Simulation summary

At the a collision-limit estimate on CCSD(T)//PBE0-D3(BJ) with Lindemann falloff level, the gas-phase reaction Ni(Me-amd)2 → Ni(CH3NCNCH3)(Me-amd) + CH3 (Me-amd: N,N'-dimethylacetamidinate) (remark: not checked against measurements) shows a log10 of an upper bound on the rate constant in s⁻¹ (300 °C, in 100 Pa of N2) of -10.7. At the HISS level, a Cd dopant on a Si site in zinc-blende Si₀.₅Ge₀.₅ (ordered-alloy cell, N↑ − N↓ equivalent to 1 μB with defect charge -1 and 0 μB with defect charge -2) (remark: such values missed their lab check) shows an emission width at 0 K (electron capture at charge -1) of 0.15 eV and an emission width at 0 K (hole capture at charge -2) of 0.12 eV.